Crystal, System, Theory, Remark, Initial-state gallium 1s core-electron binding energy minus its mean value in the film without defects [eV], Initial-state Ga 1s core-level binding energy shift relative to the same atom in the defect-free structure [eV]
amorphous InGaZnO4 generated with a cooling rate of 270 K/ps, "Ga atom (bonded to 4 O; 3.58 Å from the defect) at an O vacancy holding one H (charge +1; as H on metal; the missing O was bonded to 1 In, 1 Ga and 1 Zn; nearest metals Ga at 2.0 Å, In at 2.1 Å, Zn at 2.7 Å, In at 3.1 Å and Ga at 3.4 Å)", r2SCAN, "not checked against measurements; a learned potential made the glass; without the cell's charged background, about 0.2 eV higher per unit of positive charge; with the core hole its sign may differ", 0.04, 0.02